First-principles data

zinc at the (20-21)[1-210] symmetric tilt grain boundary in hcp ruthenium, one impurity atom per 0.72 nm² by DFT-r2SCAN (remark: not checked against measurements; the host has moments that may be an artifact) → solute segregation energy at the fracture surface, lowest-energy site of both surfaces, relative to a substitutional site in bulk Ru (negative means attraction to the surface) -1.58 eV